DFT results

At the DFT-r2SCAN level, alpha-Mg2P2O7 (space group P21/c) shows an energy above hull of 0.0 meV/atom, a cohesive energy of 5.51 eV/atom and a density of 3.09 g/cm³. In the lab, it shows a density of 3.058 g/cm³ (monoclinic).